Simulation summary

compound	symmetry	method	volume [Å³/atom]
Al3Cu5	#65	r2SCAN	12.5
Ge2S2SeTe	P3m1	rVV10	23.4